[r2SCAN+rVV10] bare W(110), surface W atom (bonded to H and 10 W; level with the adsorbate-free surface's top heavy atom; one of 2 alike) beside reacted HI (split into I (on W) and H (on W)), coverage 0.88 per nm² (remark: other products may be lower): internuclear distance of the tungsten-hydrogen bond = 1.89 Å, minimum bond distance r_min(W–W) = 2.69 Å, longest W-W bond distance = 3.17 Å